First-principles data

Task: estimate the r2SCAN meta-GGA result for orthorhombic GdRu2Si (Cmcm, orthorhombic).
Answer: shear modulus G 52.3 GPa and modulus of elasticity in tension 141 GPa